crystal, symmetry, system, theory, remark, result, measured
ZnHfN2, Pna21, -, r²SCAN, -, high-frequency dielectric constant ε∞ 6.13; lowest zone-centre optical mode frequency 90 cm^-1; highest phonon frequency at Γ with the non-analytical term correction 753 cm^-1; mean wavenumber of the polar vibrational modes 372 cm^-1, -
iron diantimonide (FeSb2), Pnnm, "(210) face, non-spin-polarized", GGA-PBEsol, -, electron work function 4.51 eV, -
molybdenum dioxide (MoO2), Fm-3m, temperature: 300, Boltzmann equation in the hybrid HSE06, -, "mean phonon Γ/ω (HSE06, 300 K) 1.3 %; ratio of coherences' conductivity κC to total lattice thermal conductivity at 300 K (Boltzmann equation, HSE06) 1.19 %", -
CaMg2Bi2, P-3m1, "temperature: 300, grain: 50, mass of: Mg, mass: 9.0", "Boltzmann equation in r2SCAN, with Mg's mass set to 9", -, mean phonon thermal conductivity κph for 50 nm grains at 300 K from the Boltzmann transport equation with r2SCAN force constants and an altered mass for one atomic species 2.45 W/(m K), -
zircon-type neodymium chromate(V), -, -, r2SCAN+U, 4f moments left out, magnetic moment 0.00 μ_B/atom, -
LaThSbTe, R3m, -, r2SCAN+rVV10, -, calculated density 7.81 g/cm^3; energy relative to the most stable decomposition products 38 meV per atom; atomisation energy per atom 5.36 eV atom⁻¹; density of states at the Fermi level 0.67 per eV per atom, -
Zn3SbTe2, P3m1, -, r2SCAN+rVV10, -, "ħω_p,a 3.19 eV; plasma frequency ωp along b 3.19 eV; plasma frequency ωp along c 1.92 eV; largest principal plasma frequency 3.19 eV", -
CaPb4Te5, C2/m, -, a fit to the RPA's screening (on r2SCAN's bands), -, screening parameter μ 1.14 Å⁻¹, -
SrCa3Te4, Pm-3m, -, r²SCAN, -, magnetic moment 0.00 μ_B/atom, -
SnSb2Te4, R-3m, -, r2SCAN+rVV10, -, compression modulus 34 GPa, -
zirconium silicon selenide (ZrSiSe), P4/nmm, -, GGA-PBEsol, -, calculated density 6.10 g/cm^3; energy relative to the most stable decomposition products -131 meV per atom; density of states at the Fermi level 0.13 per eV per atom, "density = 5.98 g/cm³ (tetragonal, X-ray density)"
trifluoramine oxide (NOF3), R3m, -, BSE on r2SCAN, -, linear dichroism in F K-edge XAS 3.19 Mb; redshift of the first fluorine K-edge peak from the conduction band onset by the Bethe-Salpeter equation 7.4 eV, -